crystal; space group; method; formation energy [eV/atom]
Sm₂Ce₂C₂I₂Br₃; C2/m; r²SCAN+rVV10; -1.50
FeClF6; P21; r²SCAN+U+rVV10; -1.63
TiHfCSe; P6̄m2; r2SCAN meta-GGA; -1.25
WGdN₃; P2₁/m; r2SCAN meta-GGA; -1.16
La5Cu2Al; I4/mcm; r2SCAN meta-GGA; -0.17
BiHo₂Tl₃Te₆; C2/m; r²SCAN+rVV10; -0.93
KSrFe2I8; P1; r²SCAN+U+rVV10; -0.90
NbFr₂IBr₅; I4mm; r²SCAN+rVV10; -1.49
Sc2Hf2Zr3; C2/m; r2SCAN meta-GGA; 0.05
UEu₃S₆; R3̄; r²SCAN+rVV10; -2.11
Co₄Ti₃Ge₄; Immm; r2SCAN meta-GGA; -0.44
orthorhombic NH₄BF₄; -; r²SCAN+rVV10; -1.91